## layered hexagonal (held flat) GaN with Mg on 8.33% of the cation sites and Ta on 4.17% of the cation sites, stress-free, one quasi-random Ga42Mg4Ta2N48 cell
DFT-PBEsol results
remark: not checked against measurements
ΔE relative to wurtzite: 371.0 meV per formula unit

## Be-Zr co-doped h-BN-like AlN (16.7% Be, 16.7% Zr of cation sites), constrained to be planar, fully relaxed, single Al32Be8Zr8N48 SQS
DFT-PBEsol results
remark: not checked against measurements
ΔE relative to wurtzite: 135.2 meV per formula unit

## ZB GaN containing 4.17% zinc and 4.17% germanium (cation basis), fully relaxed, single Ga44Zn2Ge2N48 SQS
HSE06 on r²SCAN+rVV10 geometries results
remark: not checked against measurements
ΔE relative to wurtzite: 24.7 meV per formula unit

## Ga-Y co-doped h-BN-like AlN (8.33% Ga, 8.33% Y of cation sites), constrained to be planar, fully relaxed, single Al40Ga4Y4N48 SQS
DFT-PBEsol results
remark: not checked against measurements
ΔE relative to wurtzite: 207.5 meV per formula unit

## zinc blende ZnO with Ca on 16.7% of the cation sites, stress-free, one quasi-random Zn40Ca8O48 cell
DFT (LDA) results
remark: not checked against measurements
ΔE relative to wurtzite: 28.4 meV per formula unit

## layered hexagonal (held flat) Al0.75Sc0.25N with Mg on 4.17% of the cation sites and Zr on 4.17% of the cation sites, stress-free, one quasi-random Al32Sc12Zr2Mg2N48 cell
DFT (LDA) results
remark: not checked against measurements
ΔE relative to wurtzite: 40.1 meV per formula unit

## rock salt AlN with P on 4.17% of the anion sites, stress-free, Al48P2N46 cell
DFT (LDA) results
remark: the same calculation in r2SCAN+rVV10 missed its lab check
ΔE relative to wurtzite: 288.4 meV per formula unit

## Zn-Sn co-doped h-BN-like GaN (16.7% Zn, 16.7% Sn of cation sites), constrained to be planar, fully relaxed, single Ga32Zn8Sn8N48 SQS
DFT-PBEsol results
remark: not checked against measurements
ΔE relative to wurtzite: 372.1 meV per formula unit